We ran HSE06 on Ba2ZrPbO6 (I4/m) and found that its calculated minimum direct band gap is 3.683 eV.